DFT results

With GGA-PBEsol, we obtain for CoPt₃GeSi₃ (Pm, monoclinic) (-1% biaxial strain in the (001) plane) a computed electronic band gap of 0.00 eV.
In experiments on Lu2O3 (Ia-3), the bulk modulus is 139 GPa (293 K). Calculations on Lu2O3 (P-4m2) with r²SCAN yield a bulk modulus B_0 of 128 GPa.
Calculations on AlInGa₂P₄ (P3m1, trigonal) (P3m1 order with 10% unlike pairs) with GGA-PBEsol yield a computed electronic band gap of 0.83 eV.
Calculations on Al2Ga6Te3Se3S2 (Pm) (at 4.5 GPa) with r2SCAN+D3(BJ) yield an electron band mass of 0.50 m₀.
Calculations on CSi₃ (C2/m, monoclinic) with GGA-PBE yield a near-Fermi-level density of states (DOS, window half-width ≈ 0.2 eV) of 0.166 states/eV per atom.
With MACE-MPA-0 (machine-learned potential), we obtain for NiIrMn₆ (P6̄m2, hexagonal) a min. optical phonon freq. at Γ (imag. as negative) of 95.07 1/cm.
With GGA-PBE, we obtain for ordered Hf₀.₂₅Ti₀.₇₅O₂ (Cmmm, orthorhombic) (-0.75% biaxial strain in the (010) plane) a volume of 11.0 Å³/atom.
With GGA-PBE, we obtain for PdGe (Pmma, orthorhombic) (remark: doubtful) a Fermi-surface average of v_F of 6.361 10⁵ m/s.
Calculations on Si₂O₃ (Cmcm, orthorhombic) with HSE06@PBE yield a computed electronic band gap of 1.14 eV.
Calculations on ordered Hf₁.₅Zr₀.₅N (Cc, monoclinic) with r²SCAN yield a near-Fermi-level density of states (DOS, window half-width ≈ 0.4 eV) of 0.395 states/eV per atom.
With GGA-PBE, we obtain for PtCo₄Si₁₀ (C2/m, monoclinic) a mass density of 5.862 g cm⁻³, a mean nearest-neighbour (NN) spacing of 2.317 Å, a unit-cell edge length a of 12.67 Å, a b-axis lattice constant of 3.816 Å, a unit cell dimension c of 9.417 Å and a conventional unit cell angle β of 117.7 degrees.
Calculations on a two-dimensional crystal of GeBi₂Se₂Te₂ with DFT-LDA yield an in-plane ⟨Y_2D⟩ of 84.40 N/m.
With GFN1-xTB (tight binding), we obtain for W2Mo2S3Se5 (P3m1) (+0.75% biaxial strain in the (0001) plane) a direction-averaged hole mass m_h (harmonic mean) of 0.812 m₀, an energy difference ΔE with respect to the unstrained lattice of 1.208 meV per atom and a mean in-plane normal stress in the tension-positive convention of 1.375 GPa.
With GGA-PBE, we obtain for SnK₂BrClI₄ (I4mm, tetragonal) an E_form of -1.09 eV atom⁻¹.
With DFT-LDA, we obtain for ordered Si₀.₅Ge₀.₅ (P3̄m1, trigonal) (-4.5% uniaxial strain along [0001]) a volume of 19.9 Å³/atom.
Calculations on SnSiO4 (I-4) (on the lattice of GeSiO4) with GGA-PBEsol (remark: doubtful) yield a direction-averaged hole mass m_h (harmonic mean) of 3.175 m₀.